{"formula": "Sn₂W₂S₄Te₃Se", "sg": "P3m1", "xc": "r2SCAN meta-GGA", "remark": "doubtful: it includes the strain energy of another functional's geometry", "energy of mixing from SnWS2Se2 and SnWS2Te2 in the P3m1 structure [meV/atom]": 20.04}
{"formula": "Sn₂W₂S₄TeSe₃", "sg": "P3m1", "xc": "PET-OMAD-S (machine-learned potential)", "remark": "doubtful: it includes the strain energy of another functional's geometry", "energy of mixing from SnWS2Se2 and SnWS2Te2 in the P3m1 structure [meV/atom]": 23.83}